First-principles data

Calculations on Pb substituting for In in InBiO2 (R-3m) (1 in 7) with OFR2 (remark: doubtful: it includes the strain energy of another functional's geometry) yield a substitution energy E_sub of 1.67 eV.